Simulation summary

We ran hybrid DFT (HSE06) on CsRbCaFeH6 [P3m1, no. 156] and found that its computed band gap is 2.22 eV.
When CaSnCl4 [C2/m, no. 12] is calculated with WC, the computed band gap is 2.86 eV.
We ran hybrid DFT (HSE06) on Ti4Ru6Bi2SbAs [Cm, no. 8] (-3% biaxial strain parallel to (001), zero out-of-plane strain) and found that its computed band gap is 0.84 eV.
We ran DFT (PBEsol) on CdMoN2 [P6_3mc, no. 186] (under uniaxial strain of -0.5% in the [0001] direction) and found that its computed band gap is 0.00 eV.
When Fe7Sn [I4/mmm] (-1% uniaxial strain along [001]) is calculated with DFT (PBEsol), the computed band gap is 0.00 eV.
We ran hybrid DFT (HSE06) on MoAg [Pmma, no. 51] (using the MoPt cell parameters) and found that its computed band gap is 0.00 eV.
We ran hybrid DFT (HSE06) on YS2 [C2/m, no. 12] and found that its computed band gap is 2.87 eV.
When Co2Pt6Ni [Fmmm, no. 69] is calculated with PBEsol+DMFT, the computed band gap is 0.00 eV.
When Re3Fe2Co3 [Pm, no. 6] is calculated with DFT (PBEsol), the computed band gap is 0.00 eV.
We ran hybrid DFT (HSE06) on Y2PdMn3In4 [P-4m2, no. 115] and found that its computed band gap is 0.00 eV.
In experiments on Cu2O (Pn-3m), the band gap is 2.17 eV. We ran hybrid DFT (HSE06) on Cu2O [Fm-3m, no. 225] and found that its computed band gap is 0.00 eV.
When Ba4Ni [Fdd2, no. 43] (+2% biaxial strain parallel to (001), zero out-of-plane strain) is calculated with WC, the computed band gap is 0.00 eV.